Computed values

OH-terminated amorphous SiO$_2$ (4.1 OH nm⁻²), tetrakis(ethylmethylamido)hafnium adsorbed on a full inhibitor layer of bis(dimethylamino)dimethylsilane (bound by SiMe2(NMe2)2 + H* → SiC4H12N* + C2H7N; 2.1 per nm²), less one molecule per cell,, slab cell with a surface area of 1.45 nm²
functional: transition-state theory on HSE06-D3(BJ)//r2SCAN+rVV10
remark: not checked against measurements; one patch of a glass that a learned potential made; the reference layer relaxed to a lower form; the slab has a lower form; with estimated vibrations
k$_B$ T² d ln k$_{des}$/dT for molecular desorption at 250 °C: 0.90 eV
log10 of the first-order rate constant for molecular desorption in s⁻¹ at 150 °C: 9.7
log10 of the first-order rate constant for molecular desorption in s⁻¹ at 250 °C: 11.8

gaseous IF4⁻, singlet, anion of: iodine tetrafluoride
functional: ωB97X-D3(BJ)
zero-point vibrational energy: 0.175 eV
harmonic frequency of the softest vibrational mode: 131 cm⁻¹
highest harmonic frequency ω$_{max}$: 524 cm⁻¹

the aqueous cleavage of the Ga-O bond of Ga(OH)2(H2O)-OSi(OH)3 (a cluster model of a silicate of Ga) by acid hydrolysis with H3O⁺, 3 further explicit waters, etchant at 1 mol/L, hydrolysis
functional: ωB97M-V/SMD//B3LYP-D4
remark: this method missed its lab check; includes the metal's uptake of water; the metal may hold too few waters; forms with a further bridge, which can be much lower, were left out
E$_{el}$(reactant complex) − E$_{el}$(separated reactants): -89.4 kJ/mol
classical barrier height for Ga–O bond rupture relative to separated reactants: -58.8 kJ/mol
relative electronic energy of the product complex (separated reactants set to zero): -69.1 kJ/mol

TiAl (P4/mmm), N trapped at a vacancy of Al, N next to 1 Al and 4 Ti, including the vacancy's formation, N taken from N2 gas, removed Al referred to the pure element
functional: r2SCAN
remark: not checked against measurements; run without spin, though r2SCAN would give the crystal moments
heat of solution without zero-point correction: -0.03 eV
E$_{sol}$ (with ZPE): -0.01 eV

hydroxylated monoclinic ZrO2(-111), with 4.5 bridging OH per nm², gain peak (mostly the O-H stretch of weakly hydrogen-bonded OH bonded to two Zr) in the infrared difference spectrum (after less before, reacting groups only, field normal to the surface, 20 cm-1 line width) of the step O-H* + HfCl4 → O-HfCl3* + HCl, 1.3 nm² cell
functional: r2SCAN+rVV10
remark: not checked against measurements; the product may have lower forms
infrared intensity per cell of a single line as high as the gain peak: 46 km/mol

Ni3Si (Pm-3m), Ni vacancy
functional: r2SCAN
remark: this method missed its lab check on diffusion in compounds; uses lower magnetic states in which it wasn't relaxed
effective energy of formation of the defect at 300 °C, stoichiometric crystal: 1.47 eV

single Sn atom on freestanding pristine monolayer 1H-MoS$_2$
functional: RPBE on r2SCAN+rVV10 geometries
remark: the same calculation in r2SCAN+rVV10 missed its lab check
binding energy at the most stable site, relative to the free atom (positive = bound): 0.63 eV
relative energy of the permeation transition state (reference: isolated atom): 5.93 eV

Ru(10$\bar{1}$5) with adsorbed CH$_3$CHNHCH$_3$
functional: rev-vdW-DF2
net Bader charge of the adsorbate: -0.09 e
adsorption-induced work function shift Δφ for a surface area of 1.35 nm² per adsorbate: -0.63 eV
highest harmonic vibrational frequency of the adsorbate: 3256 cm⁻¹

c-BN, boron-site arsenic, defect charge of +2
functional: PBEsol (partly with r2SCAN force constants) + T-matrix
remark: not checked against measurements; the defect's scattering is probably a little low; a weak resonance can come from the cell's size; from a small supercell, whose images affect the defect strongly
resonant frequency of phonon–defect scattering: 7.7 THz

reaction Zn(iPr-amd)* → Zn* + iPr-amd* on Co(0001), iPr-amd: N,N'-diisopropylacetamidinate
functional: rev-vdW-DF2
remark: this method puts whole depositions too far uphill
surface reaction energy ΔE, each adsorbate in its own cell: -0.22 eV

the aqueous cleavage of the Ti-N bond of Ti(OOH)(OH)2-NHTi(OH)3 (a cluster model of titanium nitride in peroxide) by HF2⁻, 3 further explicit waters, etchant at 1 mol/L, a path on which the metal first binds the new group
functional: ωB97M-V/SMD//B3LYP-D4
remark: this method missed its lab check; the change with temperature is unreliable; the metal has fewer neighbors than in many solids, so may react far more easily than its film; the metal may hold too few waters; ωB97M-V's barriers on metals are below measured ones; forms with a further bridge, which can be much lower, were left out
Δ‡G at 80 °C (greatest increase from the reactants or any preceding local minimum): 35.1 kJ/mol
log10 of the Eyring rate constant per bond (s⁻¹) at 80 °C and 1 M etchant: 7.7

Si2N2O (Cmc21), O on N's site next to a vacancy of N, charge +1, spin 1/2, about C1 symmetry, nucleus: O with 2 Si at 1.70 to 1.71 Å, part of the defect, 4.61 Å from the atom with the most spin
functional: HSE06
remark: this charge is never the stable one
principal component of A(¹⁷O) with the smallest absolute value: -28.0 MHz
¹⁷O A-tensor eigenvalue of intermediate magnitude: -28.3 MHz
principal component of A(¹⁷O) with the largest absolute value: -38.9 MHz
core correction A$_{1c}$ to the ¹⁷O Fermi-contact hyperfine coupling: 2.25 MHz